DFT results

an O vacancy with added 2 H near the interface of amorphous HfO2 on amorphous InGaZn4O7, 2.7 Å into the amorphous InGaZn4O7 from interface 1 / HISS (remark: one site in one model; includes a wider rearrangement of the stack; a lower structure may be missing; the passivant doesn't stay bonded at the defect; not checked against measurements) / passivation reaction energy (negative if exothermic) exchanging atoms with H2 molecules (Fermi level at mid-gap of amorphous InGaZn4O7) -3.92 eV
a Ga vacancy with added 3 H near the interface of amorphous Al2O3 on amorphous InGa3Zn2O8, 2.2 Å into the amorphous InGa3Zn2O8 from interface 1 / HISS (remark: one site in one model; includes a wider rearrangement of the stack; not checked against measurements) / passivation reaction energy (negative if exothermic) exchanging atoms with H2 molecules (Fermi level at mid-gap of amorphous InGa3Zn2O8) -6.83 eV
O dangling bond (backed by one Si) with added H near the interface of SiO2 on Si(001), 4.0 Å into the amorphous SiO2 from interface 1 / HISS (remark: one site in one model; a lower structure may be missing; the same calculation in HSE06 missed its lab check) / passivation reaction energy (negative if exothermic) exchanging atoms with H2 molecules (Fermi level at mid-gap of Si) -1.97 eV
tin on gallium's site with extra hydrogen near the interface of amorphous SiO2 on amorphous InGaZnO4, model 2, 2.5 Å into the amorphous InGaZnO4 from interface 1 / HISS (remark: one site in one model; includes a wider rearrangement of the stack; not checked against measurements) / passivation reaction energy (negative if exothermic) exchanging atoms with H2 molecules (Fermi level at mid-gap of amorphous InGaZnO4) -1.40 eV
In vacancy with added H near the amorphous HfO2/amorphous In2O3 interface, 3.0 Å into the amorphous In2O3 from interface 1 / HISS (remark: one site in one model; includes a wider rearrangement of the stack; not checked against measurements) / passivation reaction energy (negative if exothermic) exchanging atoms with H2 molecules (Fermi level at mid-gap of amorphous In2O3) -2.44 eV
defect complex of W_In and H near the interface of amorphous HfO2 on amorphous In3GaZn2O8, 3.0 Å into the amorphous In3GaZn2O8 from interface 1 / DFT-r2SCAN (remark: one site in one model; the passivant doesn't stay bonded at the defect; not checked against measurements) / passivation reaction energy (negative if exothermic) exchanging atoms with H2 molecules (Fermi level at mid-gap of amorphous In3GaZn2O8) -1.02 eV
Ge dangling bond (backed by three Ge) with added H near the interface of nitrided GeO2 on Ge(001), 0.9 Å into the Ge from interface 1 / HISS (remark: one site in one model; a lower structure may be missing; not checked against measurements) / passivation reaction energy (negative if exothermic) exchanging atoms with H2 molecules (Fermi level at mid-gap of Ge) -0.69 eV
W on Ga's site with added H near the interface of amorphous HfO2 on amorphous InGa3Zn2O8, 4.0 Å into the amorphous InGa3Zn2O8 from interface 1 / DFT-HSE06 (remark: one site in one model; includes a wider rearrangement of the stack; not checked against measurements) / passivation reaction energy (negative if exothermic) exchanging atoms with H2 molecules (Fermi level at mid-gap of amorphous InGa3Zn2O8) -2.22 eV